According to DFT (PBEsol), the (010) surface of W2GeSi3 (Amm2) (9.1 Å film) has a specific surface energy of 2.3 J/m2.